First-principles data

| Crystal | Symmetry | System | experiment | Theory | Remark | Result |
|---|---|---|---|---|---|---|
| lanthanum yttrium oxide (LaYO3) | P3m1 | - | - | PBEsol | - | lattice parameter a 3.782 angstrom; lattice constant c 5.918 angstrom |
| barium tantalum zirconium oxide (Ba2TaZrO6) | P4/mmm | - | - | LDA | - | average DOS within approximately ±0.4 eV of the Fermi level 0.181 states/eV per atom |
| scandium indium gallium nitride (Sc3In2GaN6) | C2/m | (010) surface plane, 14.4 Å film | - | r2SCAN | - | CBM depth below vacuum 3.21 eV |
| Si2C3 | I-4m2 | point defect F_{C} (site 4 of 4), 1 in 30 | - | SevenNet-0 (machine-learned potential) | - | substitutional energy -1.27 eV |
| willemite-II Si3N4 | I-43d | point defect Ce_{Si}, 1 in 24 | undoped Si3N4 (amorphous): band gap = 5.0 eV (approximate value) | HSEsol | - | calculated largest energy gap near the Fermi level 3.115 eV; calculated E_gap (HOMO-LUMO) 3.115 eV |
| Hf3ZrSe8 | P2/m | - | - | HSE06 | - | calculated bandgap 0.80 eV |
| Ta2GaAl intermetallic | Pmmm | - | - | SevenNet-0 (machine-learned potential) | doubtful: it relaxed to a cell whose proportions differ from the given one's by over 8% | volume 16.6 Å3/atom |
| lanthanum silver antimonide (LaAgSb2) | P4/nmm | (100) surface plane, 8.8 Å film | - | PBEsol | - | surface energy γ 0.98 J/m² |